DFT results

At the HSE06 level, orthorhombic AuInSr(1 0 0) (space group Pnma, #62) (11.5 Å thick layer) shows a work function of 3.77 eV.